Calculated properties

Ti-Nb-Ni-Zn compound TiNbNi₂Zn₂, (10-10) surface slab, about 15 Å thick, with Co for the outermost Ni; GGA-PBEsol (remark: doubtful); max. atomic spin moment m_s: 0.274 Bohr magnetons
monoclinic vanadium niobium oxide VNbO₄ in C2/c, (010) face, 10.0 Å film; r²SCAN (remark: doubtful: the cell isn't fully relaxed); max. atomic spin moment m_s: 1.584 Bohr magnetons
Ce2SeF4 in R-3m, (10-11) surface, 10.5 Å film; GGA-PBEsol; max. atomic spin moment m_s: 0.970 Bohr magnetons
orthorhombic CuSiO₃ (copper metasilicate) in Pmma; LDA+U (remark: not the ground state); max. atomic spin moment m_s: 0.694 Bohr magnetons
monoclinic titanium vanadium platinum selenide TiVPtSe₆ in Cm, two-dimensional crystal, 1 layer; r2SCAN+D3(BJ); max. atomic spin moment m_s: 1.357 Bohr magnetons
trigonal RaMnTeO₆ in P312; PBEsol+U; max. atomic spin moment m_s: 3.058 Bohr magnetons
monoclinic scandium vanadium oxide Sc₂V₂O₇ in C2/m; HISS; max. atomic spin moment m_s: 0.915 Bohr magnetons
rhombohedral NiF₃ (nickel trifluoride) in R-3, (11-20) face, 12.0 Å film; vdW-DF; max. atomic spin moment m_s: 0.885 Bohr magnetons
Na2AuCoO4 in Amm2; HSE (remark: not the ground state); max. atomic spin moment m_s: 1.745 Bohr magnetons
monoclinic sodium lithium ruthenium oxide Na₂Li₂RuO₄ in C2/m; r²SCAN (remark: not the ground state); max. atomic spin moment m_s: 1.270 Bohr magnetons
rutile germanium dioxide in P4₂/mnm, Rh_{Ge} center, 1 in 8; r²SCAN (remark: doubtful: differences from other cells or methods may come from unequal k-meshes, smearings or other settings); max. atomic spin moment m_s: 0.555 Bohr magnetons
orthorhombic CoTeO₃ (cobalt tellurite) in Pnma, (001) face, 5.3 Å film; GGA-PBEsol (remark: not the ground state); max. atomic spin moment m_s: 1.129 Bohr magnetons
triclinic MnGa₂S₃Te in P1; GGA-PBEsol; max. atomic spin moment m_s: 4.085 Bohr magnetons
monoclinic hafnium vanadium oxide HfVO₄ in P2₁/c, (010) face, 7.7 Å film; GGA-PBEsol; max. atomic spin moment m_s: 0.665 Bohr magnetons
K2NiF4-type dicalcium silicate in I4/mmm, Ta_{Ca} center, 1 in 10; r²SCAN (remark: doubtful: two programs disagree under PBEsol); max. atomic spin moment m_s: 1.413 Bohr magnetons
triclinic manganese bismuth vanadium oxide MnBiVO₅ in P-1; optB86b-vdW+U; max. atomic spin moment m_s: 4.614 Bohr magnetons
fergusonite lanthanum niobate in C2/c, Re_{Nb} center, 1 in 4; HSE (remark: doubtful: the result may have an error that comes from the set-up or the analysis); max. atomic spin moment m_s: 1.004 Bohr magnetons
CoIn2 in I4/mcm, (101) surface, 6.3 Å film; GGA-PBEsol (remark: doubtful: the cells may differ in a second way, such as a distortion that only some of them made, so their differences needn't come from the stated change); max. atomic spin moment m_s: 0.860 Bohr magnetons
MnO2 in I4/m, (110) surface, 20.6 Å film; GGA-PBEsol (remark: not the ground state); max. atomic spin moment m_s: 2.594 Bohr magnetons
trigonal magnesium nickel oxide Mg₂NiO₃ in P-3m1, (11-20) face, 4.5 Å film; HISS (remark: doubtful: the run may have ended in a false, metastable or unconverged electronic or spin state); max. atomic spin moment m_s: 1.597 Bohr magnetons
trigonal RbMnO₆I in P312; PBEsol+U; max. atomic spin moment m_s: 2.960 Bohr magnetons
trigonal MnNiSe₂O₈ in P-3m1; SCAN+rVV10 (remark: not the ground state); max. atomic spin moment m_s: 4.598 Bohr magnetons
CoC₄N₂H₄Cl₂, two-dimensional crystal; r2SCAN+rVV10 (remark: doubtful: the cell isn't fully relaxed); max. atomic spin moment m_s: 2.595 Bohr magnetons
TiVO4 in C2221, (110) surface, 9.2 Å film; r²SCAN (remark: doubtful: the cells may differ in a second way, such as a distortion that only some of them made, so their differences needn't come from the stated change); max. atomic spin moment m_s: 1.436 Bohr magnetons
tetragonal Rb₂ReFCl₅ in I4mm; GGA-PBEsol; max. atomic spin moment m_s: 1.522 Bohr magnetons
orthorhombic potassium strontium ruthenium oxide KSr₂RuO₅ in Immm, (100) face, 7.7 Å film; GGA-PBEsol (remark: not the ground state); max. atomic spin moment m_s: 1.521 Bohr magnetons
trigonal iron aluminum fluoride FeAlF₆ in P-31c, neutral Fe_{Al} center, 48-atom cell; HSE; max. atomic spin moment m_s: 4.299 Bohr magnetons
rhombohedral magnesium yttrium chromium sulfide Mg₂Y₃CrS₈ in R-3m; GGA-PBEsol; max. atomic spin moment m_s: 2.804 Bohr magnetons
monoclinic Co₂P₂O₇ (cobalt pyrophosphate) in P2₁/c, (010) face, 4.8 Å film; HSE (remark: not the ground state); max. atomic spin moment m_s: 2.682 Bohr magnetons
tetragonal vanadium ruthenium silicide VRu₂Si in P4/mmm, Ti_{V} center, 1 in 8; r²SCAN; max. atomic spin moment m_s: 1.182 Bohr magnetons
CoAg2Cu in R3m, (11-20) surface, 5.4 Å film; GGA-PBEsol; max. atomic spin moment m_s: 1.807 Bohr magnetons
monoclinic chromium gallium selenide CrGaSe₃ in P2₁/m, two-dimensional crystal, 2 layers; HISS; max. atomic spin moment m_s: 3.183 Bohr magnetons